TaNa$_3$SSe$_3$ (R3m, #160) | r2SCAN (remark: doubtful) | directionally averaged hole effective mass (harmonic mean): 4.110 mₑ
CaZnO2 (P-4m2) | r2SCAN-L | directionally averaged hole effective mass (harmonic mean): 3.466 mₑ
Ti$_2$Si$_3$C$_5$ (P3m1, #156) | SCAN | directionally averaged hole effective mass (harmonic mean): 0.545 mₑ
Ge$_2$SSe$_3$ (Cm, #8) | GLLB-SC (remark: doubtful) | directionally averaged hole effective mass (harmonic mean): 0.654 mₑ
Ca$_2$BaF$_6$ (Immm, #71) | r2SCAN (remark: doubtful) | directionally averaged hole effective mass (harmonic mean): 3.359 mₑ
ZnCa$_3$O$_4$ (Pm, #6) | LMBJ (remark: doubtful) | directionally averaged hole effective mass (harmonic mean): 1.984 mₑ
AgRbTe (P6$_3$/mmc, #194) | PBEsol | directionally averaged hole effective mass (harmonic mean): 0.111 mₑ | isotropic shear modulus μ (Hill approximation): 15.52 GPa | VRH-averaged elastic modulus E: 39.08 GPa | elastic modulus C$_{11}$: 73.99 GPa | elastic modulus C$_{12}$: 34.02 GPa
SrAg2SiTe4 (I222) | TASK | directionally averaged hole effective mass (harmonic mean): 0.276 mₑ
Cs$_2$TeI$_3$Cl$_3$ (Fmm2, #42) | PBEsol (remark: doubtful) | directionally averaged hole effective mass (harmonic mean): 1.240 mₑ
Mg4SnSiO8 (F-43m) | r2SCAN (remark: doubtful) | directionally averaged hole effective mass (harmonic mean): 2.033 mₑ
PbLi$_2$GeSe$_2$S$_2$ (Fmm2, #42) | PBEsol | directionally averaged hole effective mass (harmonic mean): 0.576 mₑ | highest zone-center phonon frequency of the computed cell: 377.6 1/cm | ΔE$_{mix}$ vs. I$\bar{4}$2m Li$_2$PbGeSe$_4$ and I$\bar{4}$2m Li$_2$PbGeS$_4$: 4.261 meV atom⁻¹
AuBS$_2$ (I$\bar{4}$2d, #122) | r2SCAN+D3(BJ) | directionally averaged hole effective mass (harmonic mean): 0.645 mₑ